Sn$_2$Te (space group P6$_3$/mmc); r²SCAN+SOC (remark: doubtful); DOS within ~0.2 eV of E$_F$ 0.582 states/eV per atom
C10H4Br4N2 (space group Cc), at 2 GPa; HSE06+D3(BJ); calculated E$_{gap}$ 4.0 eV
FeNi3S4 (space group P-43m), +2% biaxial strain in the (001) plane; PBEsol; crystal density 4.541 g/cm3; mean NN distance 2.163 Å; shortest Fe nearest-neighbour distance 2.150 Å; first-shell Fe bond distance (max.) 2.150 Å; out-of-plane strain normal to (001) -1.000 %
K2NiF4-type Ca2GeO4 (space group I4/mmm), +1.5% uniaxial strain along [110], other dimensions held; PBEsol; strain energy E$_s$ 1.967 meV per atom; uniaxial stress (tension positive) 3.560 GPa
C$_6$H$_{14}$N$_2$Te$_{10}$ (space group P$\bar{1}$); HSE06+D3(BJ) (remark: doubtful); directionally averaged hole effective mass (harmonic mean) 1.351 mₑ
Ca2MgHgAs4 (space group I-4m2); mBEEF; DOS within ~0.2 eV of E$_F$ 0.115 states/eV per atom
Au$_2$Ag$_2$In (space group C2/c); TASK; calculated E$_{gap}$ 0.0 eV
ZnGaSnBi$_3$ (space group Imm2), on the lattice of ZnGaSnSb3; HSE06; DOS within ~0.2 eV of E$_F$ 0.043 states/eV per atom
Ga$_4$Sb$_3$N (space group Pm$\bar{3}$m); BEEF-vdW; bulk modulus B$_0$ 53 GPa
Sn$_4$Si$_3$Ge (space group P3m1), -0.75% biaxial strain in the (0001) plane; PET-OMAD-S (machine-learned potential); average volume per atom 27 Å3/atom
Sc$_2$FeZn$_4$Ge$_2$ (space group I4/mmm); MACE-MPA-0 (machine-learned potential); lowest q = 0 optical phonon frequency ν$_{opt}$ (minus sign if imaginary) 70.57 cm⁻¹
diiron silicide (space group P$\bar{3}$m1), -0.8% uniaxial strain along [0001]; PBEsol; magnetization M 0.7 μB/atom
Ta$_5$VCoSb (space group Pmm2); HSE06; magnetization M 0.4 μB/atom
In$_5$N$_2$As$_2$Sb (space group R3m), +2% uniaxial strain along [0001]; SOGGA; average volume per atom 24 Å3/atom
NaIn$_2$GaI$_4$ (space group P2/m); HSE06; calculated lowest direct band-gap energy E$_{dir}$ 1.603 eV
Ni$_3$Ga (space group I4/mmm), -1.5% uniaxial strain along [110]; PBEsol; average Fermi velocity 1.894 10⁵ m/s; strain energy E$_s$ 1.458 meV per atom; uniaxial stress (tension positive) -2.489 GPa